First-principles data

| Formula | System | Functional | Remark | Shortest bond from adsorbate N to surface Y [Å] | Largest N-H bond length change upon adsorption [Å] |
|---|---|---|---|---|---|
| NH₂ on C-type (bixbyite) Y₂O₃(111) after fluorination to 9.3 F per square nanometre | non-dissociative adsorption, θ = 0.52 nm⁻² | r2SCAN+rVV10 | one of several forms of this termination | 2.50 | -0.005 |